First-principles data

Ti2AuGa in P4/mmm / DFT-r2SCAN / ε_2^inter(3 eV) 13 / ε_2^inter(5 eV) 11
La₂Pt₆ZnP in Pmmn / DFT-r2SCAN / ε_2^inter(0.5 eV) 77 / ε_2^inter(0.75 eV) 54 / ε_2^inter(1 eV) 28 / ε_2^inter(1.25 eV) 21 / ε_2^inter(1.5 eV) 21 / ε_2^inter(2 eV) 19
LaAu₅Al₂ in Immm / DFT-r2SCAN / ε_2^inter(3 eV) 7.7 / ε_2^inter(5 eV) 6.5
Tb4HfAl15 in R-3m / DFT-r2SCAN / ε_2^inter(0.5 eV) 70 / ε_2^inter(0.75 eV) 57 / ε_2^inter(1 eV) 47 / ε_2^inter(1.25 eV) 31 / ε_2^inter(1.5 eV) 28 / ε_2^inter(2 eV) 26
UAuSi in P6̄m2 / DFT-r2SCAN / ε_2^inter(0.5 eV) 39 / ε_2^inter(0.75 eV) 32 / ε_2^inter(1 eV) 20 / ε_2^inter(1.25 eV) 20 / ε_2^inter(1.5 eV) 21 / ε_2^inter(2 eV) 19
Hf2TaZn6 in P6/mmm / DFT-r2SCAN / ε_2^inter(0.5 eV) 33 / ε_2^inter(0.75 eV) 28 / ε_2^inter(1 eV) 23 / ε_2^inter(1.25 eV) 22 / ε_2^inter(1.5 eV) 21 / ε_2^inter(2 eV) 18
Ca₂IrCu₃Sn₄ in P4̄m2 / DFT-r2SCAN / ε_2^inter(0.5 eV) 45 / ε_2^inter(0.75 eV) 44 / ε_2^inter(1 eV) 38 / ε_2^inter(1.25 eV) 33 / ε_2^inter(1.5 eV) 21 / ε_2^inter(2 eV) 9.6
Y₅Te₄Se in I4/mmm / r²SCAN+rVV10 / ε_2^inter(3 eV) 2.9 / ε_2^inter(5 eV) 9.5
TaV2Pt in P42/mmc / DFT-r2SCAN / ε_2^inter(3 eV) 18 / ε_2^inter(5 eV) 10
CaLaPd₂In₄ in Amm2 / DFT-r2SCAN / ε_2^inter(3 eV) 11 / ε_2^inter(5 eV) 6.4
Ba₄SrBi₃O₁₂ in C2/m / DFT-r2SCAN / ε_2^inter(0.5 eV) 0.00 / ε_2^inter(0.75 eV) 0.00 / ε_2^inter(1 eV) 0.00 / ε_2^inter(1.25 eV) 0.03 / ε_2^inter(1.5 eV) 0.56 / ε_2^inter(2 eV) 3.9
CaAuIn₃ in I4mm / DFT-r2SCAN / ε_2^inter(0.5 eV) 20 / ε_2^inter(0.75 eV) 21 / ε_2^inter(1 eV) 19 / ε_2^inter(1.25 eV) 28 / ε_2^inter(1.5 eV) 29 / ε_2^inter(2 eV) 25